| Formula | Symmetry | System | Theory | Remark | Result |
|---|---|---|---|---|---|
| gaseous ZrCl3 | - | name: zirconium trichloride | G0W0@ωB97X-D3(BJ)//ωB97X-D3(BJ) | not checked against measurements | binding energy of the occupied level numbered 1 from the HOMO, degenerate sets counted once 8.2 eV; binding energy of the occupied level numbered 2 from the HOMO, degenerate sets counted once 12.1 eV; binding energy of the occupied level numbered 3 from the HOMO, degenerate sets counted once 12.5 eV; binding energy of the occupied level numbered 4 from the HOMO, degenerate sets counted once 13.3 eV; binding energy of the occupied level numbered 5 from the HOMO, degenerate sets counted once 13.7 eV; binding energy of the occupied level numbered 6 from the HOMO, degenerate sets counted once 24.7 eV |
| hydroxylated (001) surface of monoclinic HfO$_2$ with 7.6 bridging OH groups per nm² | - | band of the rock of CH3 bonded to Si (the 3rd highest in wavenumber of 3 such; one mode per cell) at the reacting site after the step O-H* + SiMe3(NMe2) → O-SiMe3* + HNMe2, 1.1 nm² supercell | DFT (PBEsol) | not checked against measurements; the product may have lower forms | IR intensity per cell with the field normal to the surface 0.0 km/mol |
| amorphous In-Ga oxide (In:Ga = 1:1) | - | Ga atom (bonded to 4 O; to 5 O without the defect; 2.22 Å from the defect) at an O vacancy with one H 3.4 Å away (charge -1; as H on metal; the missing O was bonded to 3 In and 1 Ga; the metals nearest to the vacant site are In at 1.5 Å, In at 2.0 Å, Ga at 2.2 Å, In at 3.3 Å and Ga at 3.6 Å) | DFT (r2SCAN) | not checked against measurements; a learned potential made the glass; metals trap two of the electrons, and in HSE06 such forms are almost never as stable as charge +1; without the cell's charged background, about 0.2 eV higher per unit of positive charge; with the core hole its sign may differ | ΔE$_B$(Ga 1s, initial state) with respect to the pristine-film Ga average 0.07 eV; initial-state Ga 1s core-level shift (CLS) from the same atom's binding energy in the pristine structure 0.02 eV |
| iridium monosilicide (IrSi) | Pnma | point defect Nb$_{Si}$ | RPBE on r²SCAN geometries | not checked against measurements | solution energy of Nb relative to bulk Nb and bulk Si 1.33 eV |
| bare (0001) β-Si$_3$N$_4$ | - | C atom (bonded to O and W, and to N of the surface; one of 3 alike) of intact adsorbed W(CO)6, θ = 0.67 nm⁻² | r²SCAN+rVV10 | the surface is metastable, as it has a lower form | carbon–oxygen bond length 1.39 Å; carbon–tungsten bond length 2.11 Å; adsorbate–surface C–N bond length 1.40 Å; perpendicular height above the outermost heavy atom of the adsorbate-free substrate 0.9 Å |
| amorphous phase of In-Ga-Zn-O with 3:2:1 cation stoichiometry | - | In atom (bonded to 6 O; 3.59 Å from the defect) at an O vacancy holding one H (charge +1; as H on metal; the missing O was bonded to 2 In and 1 Ga; nearest metals Ga at 1.8 Å, In at 2.2 Å, In at 2.3 Å, In at 3.6 Å and Ga at 3.7 Å) | HSE06 on r²SCAN geometries | such values missed their lab check, which had only other elements; a learned potential made the glass | ¹¹⁵In NQCC (C_Q) -221 MHz |
| aluminium nitride (AlN) | - | point defect Cr$_{Al}$, defect charge -1, spin moment 4 μ$_B$, concentration 1·10²⁰ cm⁻³, neglecting scattering by free electrons and holes | r²SCAN + T-matrix and Boltzmann transport | this method missed its lab check on dopants that give free carriers; leaves out scattering by the defect's spin or reorientation | average defect scattering rate of 2 THz phonons from mass contrast alone 0.11 ns⁻¹; average defect scattering rate of 3 THz phonons from mass contrast alone 0.63 ns⁻¹; average defect scattering rate of 4 THz phonons from mass contrast alone 2.6 ns⁻¹; average defect scattering rate of 6 THz phonons from mass contrast alone 35 ns⁻¹; average defect scattering rate of 8 THz phonons from mass contrast alone 49 ns⁻¹; average defect scattering rate of 12 THz phonons from mass contrast alone 37 ns⁻¹ |
| tetragonal SrTiO3 | I4/mcm | Os on Ti's site, charge +1, spin 3/2, about C1 symmetry, nucleus: O with 1 Os at 1.95 Å, 1 Ti at 1.98 Å and 2 Sr at 2.70 Å, 1.95 Å from the atom with the most spin, mean of 2 alike | DD-PBE0 on HSE06 geometries | some of the distortion may be the host's own | ¹⁷O A$_{iso}$ -1.17 MHz; ¹⁷O dipolar hyperfine coupling T (A∥ = a$_{iso}$ + 2T) 3.30 MHz; C$_Q$(¹⁷O) -3.83 MHz; spin-up minus spin-down electron count in the atom's Voronoi cell 0.130 electrons |
| bare Ti(0001) | - | ordered monolayer of the amine C18H39N (R-NH2 → RNH2*, R = octadecyl), 4.49 molecules per nm², 1 per cell | optB88-vdW on rev-vdW-DF2 geometries | this kind of calculation missed its lab check; r2SCAN+rVV10's magnetism here may be an artefact; such changes were mostly too negative; noisy by about 0.05 eV; without spin, though the layer may be magnetic | overlayer-induced change in work function ΔW -2.72 eV |
| gas-phase ligand metathesis of allyl(cyclopentadienyl)nickel with SiCl$_4$ giving chloro(cyclopentadienyl)nickel and SiCl$_3$CH$_2$CHCH$_2$ | - | - | PBE0-D3(BJ)//ωB97X-D3(BJ) | not checked against measurements | ΔH of reaction at 298 K -9.0 kJ mol⁻¹ |
| theta-aluminum(III) oxide | C2/m | H$_{i}$–Ga$_{Al}$ complex, defect charge -1, C1 point symmetry | RPBE at r²SCAN's lattice | - | interatomic distance d_H–Al from the defect H, averaged over 2 adjacent Al atoms 1.614 Å |
| cubic boron nitride | - | Mg$_{B}$–Mg$_{B}$ complex, charge -1, spin 1/2, about C2v symmetry, nucleus: N with 4 B at 1.54 to 1.58 Å, 2.37 Å from the atom with the most spin, mean of 4 alike | hybrid DFT (HSE06) | - | net p-electron spin within the atom's projector augmented-wave sphere 0.030 electrons |